r2SCAN+D3(BJ) gives YAlSe3 in R3m, No. 160 a ΔE_f of -1.4 eV/atom.
LAK predicts that CaRhAl4Si2 in P4/mmm (remark: doubtful: it includes the strain energy of another functional's geometry) has a ΔE_f of -0.5 eV/atom.
LDA gives Cd3HgSeTe3 in Amm2, No. 38 a ΔE_f of -0.2 eV/atom.
optB88-vdW gives ScAg2Zn in Fm-3m a ΔE_f of -0.3 eV/atom.
PET-OMat-S (machine-learned potential) gives SrCaMgSe3 in C2/c, No. 15 a ΔE_f of -1.7 eV/atom.
LDA predicts that RbCa2O6At in R-3, No. 148 has a ΔE_f of -2.0 eV/atom.
PBEsol gives Cu2InGaSe4 in I-4 a ΔE_f of -0.3 eV/atom.
PBEsol gives Cu3VS2Te2 in Cmm2 a ΔE_f of -0.4 eV/atom.
MS0 gives Sr3MgO in Pm-3m, No. 221 a ΔE_f of -1.1 eV/atom.
LDA gives Li5InO4 in P2/m, No. 10 (remark: doubtful: it includes the strain energy of another functional's geometry) a ΔE_f of -2.0 eV/atom.
r²SCAN gives HfZrO4 in P-421m a ΔE_f of -3.7 eV/atom.
PBEsol predicts that KLaTe2 in R3m, No. 160 has a ΔE_f of -1.4 eV/atom.
SCAN predicts that PtPdAgIn in Pmmm, No. 47 has a ΔE_f of -0.4 eV/atom.
r2SCAN+D3(BJ) predicts that MgMn2O8 in P-3m1, No. 164 has a ΔE_f of -1.5 eV/atom.
r²SCAN gives Ge2TeS2 in Cc, No. 9 a ΔE_f of -0.2 eV/atom.
MACE-MPA-0 (machine-learned potential) predicts that Pd6AgAu3Sn2 in Cm has a ΔE_f of -0.3 eV/atom.